[r²SCAN] CoSi2 [Fm-3m], fluorite-type structure, in shear on (111) along [1-10], other stresses relaxed: shear modulus (at small strain) = 62 GPa